{"compound": "amorphous Al2O3 film surface with an areal OH density of 7.2/nm²", "system": "reaction O-H* + MoO2Cl2 → O-MoO2Cl* + HCl at a full inhibitor layer of butylphosphonic acid (bound by BuPO3H2 + OH* → PC4H10O3* + H2O; 5.4 per nm²), less one molecule per cell,, simulation cell cross-section 1.11 nm²", "method": "r2SCAN+rVV10", "remark": "not checked against measurements; a higher saddle may lie on the way; one patch of a glass that a learned potential made; the reference layer relaxed to a lower form; the slab has a lower form", "transition-state energy (relative to the separated reactants) [eV]": -0.27, "activation barrier (from the adsorbed state) [eV]": 0.94}
{"compound": "amorphous indium zinc oxide with an atomic In:Zn ratio of 1:3", "system": "Zn atom (neighbours O at 1.94, 1.98 and 2.01 Å; H at 1.64 Å; nearest metal Zn at 2.90 Å; 1.64 Å from the defect) at an O vacancy holding one H (charge +1; as H on metal; the missing O was bonded to 2 In and 1 Zn; nearest metals Zn at 1.8 Å, In at 2.1 Å, Zn at 2.7 Å, In at 2.7 Å and Zn at 2.9 Å)", "method": "HSE06 on r2SCAN geometries", "remark": "such values missed their lab check; a learned potential made the glass; includes a lasting rearrangement of the glass; the sign means little, as η is near 1", "quadrupole coupling C_Q of ⁶⁷Zn [MHz]": 13.6, "field-gradient asymmetry η": 0.94}
{"compound": "formation of surface-bound CHCHCHCHC from adsorbed cyclo[CCHCHCHCH] on the Si termination of PtSi(011) (lattice constants b < a < c)", "method": "r2SCAN+rVV10//rev-vdW-DF2", "remark": "not checked against measurements; the surface itself rearranges", "reaction energy (each species adsorbed separately) [eV]": 0.58}
{"compound": "amorphous In-Zn oxide (In:Zn = 1:1)", "system": "Zn atom (bonded to 4 O at 1.88 to 2.02 Å), defect-free, quenched sample 3", "method": "r2SCAN with semicore states", "remark": "such values missed their lab check; a learned potential made the glass; the sign means little, as η is near 1", "quadrupole coupling C_Q of ⁶⁷Zn [MHz]": -16.7}
{"compound": "gaseous NiOBr", "system": "name: bromooxonickel", "method": "ωB97M-V without VV10//ωB97X-D3(BJ)", "dipole moment [D]": 0.71}
{"compound": "cubic ZnTe (zinc telluride)", "space_group": "F-43m, cubic", "system": "1/2[1-10](111) slip, on the shuffle plane", "method": "HSE06 on r2SCAN geometries", "remark": "not checked against measurements", "unstable stacking fault energy (relaxed only along the normal) [mJ/m²]": 746}
{"compound": "clean Si(111)-2×2 with adatoms", "system": "band of the rock of CH3 bonded to Si (mixed with the wag of SiH2 bonded to C and Si; 2 modes per cell) at the reacting site after the step SiH3CH3(g) → SiH2CH3* + H* (at an adatom and the nearest rest atom (bare Si and bare Si)), 1.5 nm² cell", "method": "rev-vdW-DF2", "remark": "the product may have lower forms", "harmonic wavenumber (intensity-weighted mean) [cm-1]": 847}
{"compound": "bare TiN(100) versus amorphous SiO2 with 4.1 OH per nm²", "system": "initial uptake of tricarbonyl(1,3-cyclohexadiene)ruthenium after the inhibitor butylphosphonic acid (100 Pa; a full layer wherever it stays), partial pressure of the precursor: 10 Pa", "method": "transition-state theory on optB88-vdW//r2SCAN+rVV10 (no better than guessing on published processes)", "remark": "r2SCAN+rVV10 missed its lab check on sticking probabilities; first steps on ideal surfaces, not a film's selectivity; one patch of a glass that a learned potential made; the slab has a lower form; this approach missed its lab check on selectivity; uptake on SiO2 is rough; uptake on TiN(100) may be too low", "log10 of the uptake rate on TiN(100) over that on SiO2 (150 °C)": -84.2, "log10 of the uptake rate on TiN(100) over that on SiO2 (250 °C)": -68.6, "log10 of the uptake rate on TiN(100) over that on SiO2 (350 °C)": -58.0}
{"compound": "gaseous IrH(PF3)2⁺", "system": "cation of: hydridobis(trifluorophosphine)iridium", "method": "ωB97M-V//ωB97X-D3(BJ)", "ground-state spin multiplicity": 2}
{"compound": "gaseous CoF2Cl", "system": "name: chlorodifluorocobalt", "method": "binary-encounter-Bethe (BEB) theory on Hartree-Fock orbitals with an ωB97M-V threshold", "remark": "not checked against measurements; Hartree-Fock's electronic state may differ from DFT's", "total electron-impact ionization cross section at 200 eV [Å²]": 6.28, "total electron-impact ionization cross section at 500 eV [Å²]": 4.12, "total electron-impact ionization cross section at 1000 eV [Å²]": 2.63}
{"compound": "β-silicon nitride", "space_group": "P6_3/m, hexagonal", "system": "As atom occupying a Si lattice site (As_Si), lowest formation energy configuration for each q", "method": "HSE06", "remark": "not checked against measurements", "lowest principal value of the elastic dipole (positive if it expands the crystal) (charge +1, Fermi level at the valence band top) [eV]": 3.0, "middle principal value of the elastic dipole (positive if it expands the crystal) (charge +1, Fermi level at the valence band top) [eV]": 3.9, "highest principal value of the elastic dipole (positive if it expands the crystal) (charge +1, Fermi level at the valence band top) [eV]": 4.7}
{"compound": "a-InGaZnO4 (low density, 5.53 g/cc)", "system": "O atom (bonded to 2 Ga and 1 Zn; 1.80 Å from the defect) at interstitial H (charge -1; as a hydroxyl; nearest metals Zn at 2.5 Å, Zn at 2.5 Å, In at 2.6 Å, Ga at 2.7 Å and Ga at 2.9 Å)", "method": "r2SCAN", "remark": "such values missed their lab check; a learned potential made the glass; metals trap two of the electrons, and in HSE06 such forms are almost never as stable as charge +1", "quadrupole coupling C_Q of ¹⁷O [MHz]": 3.88, "field-gradient asymmetry η": 0.67}
{"compound": "bare Mo(110)", "system": "tricarbonyl(cycloheptatriene)molybdenum adsorbed on a full inhibitor layer of 3-hexyne (bound by hexyne → C6H9* + ½ H2; 3.3 per nm²), 1.54 nm² cell", "method": "transition-state theory on optB88-vdW//r2SCAN+rVV10", "remark": "not checked against measurements; with estimated vibrations", "Arrhenius activation energy of molecular desorption (250 °C) [eV]": 0.70, "log10 of the rate constant of molecular desorption in s⁻¹ (150 °C)": 9.6, "log10 of the rate constant of molecular desorption in s⁻¹ (250 °C)": 11.2, "log10 of the rate constant of molecular desorption in s⁻¹ (350 °C)": 12.3}
{"compound": "the reaction NCCN* → 2 CN* on Rh(111)", "method": "harmonic transition-state theory on rev-vdW-DF2", "remark": "this method missed its lab check on barriers", "log10 of the forward rate constant in s⁻¹ (200 °C)": 6.0, "log10 of the forward rate constant in s⁻¹ (300 °C)": 7.2, "log10 of the forward rate constant in s⁻¹ (400 °C)": 8.0, "log10 of the backward rate constant in s⁻¹ (300 °C, per site at unit coverages)": 0.9}
{"compound": "methylated amorphous SiO2 (a model of SiOCH), with 2.8 Si-CH3 and 1.4 OH per nm²", "system": "reaction O-H* + SiH3Cl → O-SiH3* + HCl, 1.45 nm² cell, gas at 10 Pa", "method": "transition-state theory on rev-vdW-DF2//r2SCAN+rVV10", "remark": "this method missed its lab check on sticking probabilities; one patch of a glass that a learned potential made; the slab may have a lower form", "log10 of the net rate per site in s⁻¹, ignoring competing reactions (150 °C)": -8.1, "log10 of the net rate per site in s⁻¹, ignoring competing reactions (250 °C)": -6.5, "log10 of the net rate per site in s⁻¹, ignoring competing reactions (350 °C)": -5.4, "log10 of the net rate per site in s⁻¹, ignoring competing reactions (450 °C)": -4.5}
{"compound": "gaseous Zr(SiMe3)Cl3⁺", "system": "doublet, cation of: trichloro(trimethylsilyl)zirconium", "method": "ωB97X-D3(BJ)", "Zr-Si distance [Å]": 2.879, "Zr-Cl distance (center to ligand) [Å]": 2.289, "Cl-Zr-Cl angle [degrees]": 119, "smallest Cl-Zr-Si angle [degrees]": 95, "largest Cl-Zr-Si angle [degrees]": 96}
{"compound": "reaction Ru(CH2CHCHCH2)(PhEt)* → Ru(PhEt)* + CH2CHCHCH2* on Ru(0001) precovered with 7.5 NH per nm²", "system": "1.59 nm² cell, PhEt: ethylbenzene", "method": "optB88-vdW//rev-vdW-DF2", "remark": "the same calculation in rev-vdW-DF2 missed its lab check on clean surfaces' barriers; a lower path may have been missed; only an estimate, as no saddle converged", "activation barrier from the adsorbed reactant [eV]": 1.34, "energy of the transition state relative to the gas-phase reactant [eV]": 0.31}
{"compound": "the reaction BC* → B* + C* on Ir(111)", "method": "r2SCAN+rVV10//rev-vdW-DF2", "remark": "the same calculation in rev-vdW-DF2 missed its lab check", "activation barrier from the adsorbed reactant [eV]": 0.95}
{"compound": "a Si dangling bond (backed by three C) with added O near the interface of SiO2 on the polar faces of 4H-SiC", "system": "0.8 Å into the 4H-SiC from interface 1, the Si face, (0001), of 4H-SiC against SiO2", "method": "HISS", "remark": "one site in one model; a metastable level in HSE06; a lower structure may be missing; the passivant also bonds to other atoms; the defect moves or rebonds away from this site; the same calculation in HSE06 missed its lab check", "transition level above valence band of 4H-SiC (+1/0) [eV]": 1.06}
{"compound": "CoCl2(10-14) surface", "system": "reaction Co* + 2 Cl* + 2 HI(g) → Co vacancy + CoI2(g) + 2 HCl(g) at a top Co atom (originally bonded to 5 Cl), 1.49 nm^2 surface supercell", "method": "rev-vdW-DF2//r2SCAN+rVV10", "remark": "r2SCAN+rVV10 missed its lab check on which materials etch", "overall reaction energy per atom removed [eV]": 1.71}
{"compound": "Pca2_1 HfO2 (010) slab in vacuum (3 cation layers)", "system": "polar axis [001], no adsorbates", "method": "HSE06 on r2SCAN+rVV10 geometries", "remark": "not checked against measurements; it may have no barrier to the lower form; only metastable; the k-mesh can miss a band edge", "electron affinity (from the bulk band edge, face with the higher vacuum level) [eV]": 2.69, "electron affinity (from the bulk band edge, face with the lower vacuum level) [eV]": 2.49}
{"compound": "electron-impact dissociative attachment of BCl3(NH3) gas forming BCl2(NH3) and Cl⁻", "method": "PBE0-D3(BJ)//ωB97X-D3(BJ)", "remark": "not checked against measurements", "thermochemical threshold energy at 0 K [eV]": 1.36}
{"compound": "wurtzite AlN with Zn on 12.5% of the cation sites and compensating vacancies on 4.17% of the N sites", "system": "zero stress, one Al42Zn6N46 special quasirandom structure (SQS)", "method": "r2SCAN+rVV10", "remark": "not checked against measurements", "lattice constant a [Å]": 3.131, "lattice constant c [Å]": 5.016}
{"compound": "surface reaction NH2* + O* → NH* + OH* on the Si-terminated NbSi2(10-12) surface", "method": "rev-vdW-DF2", "remark": "this method missed its lab check; the surface itself rearranges; the barrier may be too low, as DFT didn't follow the whole path", "activation barrier from the separately adsorbed reactants [eV]": 1.21}